Computed values

When a tungsten dopant on a silicon site in Si2CN4 in Aea2 (with chemical potentials relative to the elements of -1.76 eV for W and -2.98 eV for Si) is calculated with r2SCAN with HSE06 band edges (remark: the host itself is unstable; the chemical potentials are unsure; an unsure finite-size correction; not checked against measurements), the ΔEf(q = -3) with the Fermi energy at the VBM is 17.64 eV and the ΔEf(q = -4) with the Fermi energy at the VBM is 23.36 eV.
When magnesium at an interstitial site in zincblende ZnS in F-43m (in the growth that favours it most, with chemical potentials relative to the elements of -1.39 eV for Mg) is calculated with r2SCAN with HSE06 band edges (remark: a lower state may be missing; not checked against measurements), the ΔEf(q = +2) with the Fermi energy at the VBM is -1.24 eV and the ΔHf (EF = E_VBM + Eg/2) is 2.14 eV.
When an antimony dopant on a phosphorus site in InAlP2 in P-4m2 (in the growth that favours it most, with chemical potentials relative to the elements of 0 eV for Sb and -0.26 eV for P) is calculated with r2SCAN with HSE06 band edges (remark: not checked against measurements), the ΔEf(q = 0) with the Fermi energy at the VBM is 0.81 eV and the ΔHf (EF = E_VBM + Eg/2) is 0.81 eV.
When potassium at an interstitial site in orthorhombic Sb2Se3 in Pnma (in the growth that favours it most, with chemical potentials relative to the elements of -2.32 eV for K) is calculated with r2SCAN+rVV10 with HSE06 band edges (remark: a lower state may be missing; not converged with the cell's size; not checked against measurements), the ΔEf(q = +1) with the Fermi energy at the VBM is 0.42 eV and the ΔHf (EF = E_VBM + Eg/2) is 1.12 eV.
When tungsten at an interstitial site in GaAlSb2 in P-4m2 (an ordered alloy, in the growth that favours it most, with chemical potentials relative to the elements of 0 eV for W) is calculated with r2SCAN+rVV10 with HSE06 band edges (remark: a lower state may be missing; not checked against measurements), the ΔEf(q = +2) with the Fermi energy at the VBM is 3.65 eV, the ΔEf(q = +1) with the Fermi energy at the VBM is 3.79 eV, the ΔEf(q = 0) with the Fermi energy at the VBM is 4.30 eV, the ΔEf(q = -2) with the Fermi energy at the VBM is 7.41 eV and the ΔHf (EF = E_VBM + Eg/2) is 4.30 eV.
When an iridium dopant on a tellurium site in paratellurite (TeO2) (in the growth that favours it most, with chemical potentials relative to the elements of -0.66 eV for Ir and -0.97 eV for Te) is calculated with r2SCAN with HSE06 band edges (remark: not checked against measurements), the ΔEf(q = -4) with the Fermi energy at the VBM is 14.76 eV and the ΔHf (EF = E_VBM + Eg/2) is 2.75 eV.
We ran r2SCAN with HSE06 band edges on interstitial Cr in InAl3As4 in P-43m (an ordered alloy, in the growth that favours it most, with chemical potentials relative to the elements of -0.02 eV for Cr) (remark: a lower state may be missing; not checked against measurements) and found that its ΔEf(q = +2) with the Fermi energy at the VBM is 0.47 eV, its ΔEf(q = +1) with the Fermi energy at the VBM is 0.58 eV and its ΔHf (EF = E_VBM + Eg/2) is 1.66 eV.
We ran r2SCAN with HSE06 band edges + a hydrogenic model with r2SCAN's band mass on a cadmium dopant on a gallium site in Ga7AlAs8 in F-43m (an ordered alloy, on the 24g site with 4 As neighbours at a mean 2.46 Å, in the growth that favours it most, with chemical potentials relative to the elements of -0.23 eV for Cd and -0.8 eV for Ga) (remark: not checked against measurements) and found that its ΔEf(q = 0) with the Fermi energy at the VBM is 1.01 eV.